DFT results

Gd2O3 (R-3m); r2SCAN; energy relative to competing phases: 107 meV per atom
PbAl3CdAs5 (P1); r2SCAN; energy relative to competing phases: 48 meV per atom
Na8Mg9Al6SiP16 (P1); HSEsol; energy relative to competing phases: -20 meV per atom
Fe2Te3O9 (Pnma); r2SCAN; energy relative to competing phases: 11 meV per atom
MnBa2O3 (Pnma); r2SCAN+U; energy relative to competing phases: 29 meV per atom
Ca7Cu8NiO16 (Amm2); r2SCAN+U; energy relative to competing phases: 52 meV per atom
BeZn4Ca15O20 (P1); r2SCANh; energy relative to competing phases: 103 meV per atom
Mg2Ge3O8 (P4332); HSE06; energy relative to competing phases: 37 meV per atom
Hg8ZnTe9 (C2); r2SCAN+rVV10 (remark: with spin-orbit coupling); energy relative to competing phases: 38 meV per atom
Mg3Nb2O8 (Cmce); r2SCAN; energy relative to competing phases: 46 meV per atom
Sn4Cu5Ni2Sb4 (P-3m1); r2SCAN; energy relative to competing phases: 47 meV per atom; N(EF): 0.39 per eV per atom
RbAt (Pm-3m); r2SCAN+rVV10; energy relative to competing phases: -256 meV per atom